DFT results

crystal	space group	system	expt.	method	remark	result
CoCu	P-6m2	(11-20) surface, 3.7 Å film	-	PBE	-	mean distance to the nearest neighbour 2.358 Å; distance between the film's outermost nuclei 2.494 Å; shortest distance between two atoms 2.170 Å
Y2AlIn5	I4/mmm	-	-	PET-MAD-S 1.6 (machine-learned potential)	-	transverse speed of sound in a polycrystal 2.158 km/s; elastic Debye temperature 249.3 K
SnS$_2$ (tin disulfide)	I4$_1$/amd	-	SnS2 (hexagonal, P-3m1): band gap = 2.3 eV	PBE	-	calculated widest gap near the Fermi level 1.196 eV; calculated gap between filled and empty levels 1.196 eV
mercury zinc sulfide HgZn$_3$S$_4$	Cm	(010) slab, thickness t = 3.9 Å	-	PBEsol+D3(BJ)	-	ionization potential 6.10 eV
CdHgSeTe	P3m1	(11-20) surface, 11.4 Å film	-	HSEsol	-	ionization potential 5.73 eV
InN	F-43m	(110) surface, 7.1 Å film	-	r2SCAN+D3(BJ)	doubtful: it includes the strain energy of another functional's geometry	surface energy 1.70 J/m²
Pt2Ni2GeSi3	Pm	neutral Si vacancy (next to 2 Ni, 4 Pt and 2 Si), 32-atom cell, from the pure elements	-	r2SCAN	doubtful: it includes the strain energy of another functional's geometry	formation energy 1.51 eV
Cd3SeTe2	Imm2	(100) surface, 9.0 Å film	-	WC	-	ionization potential 5.46 eV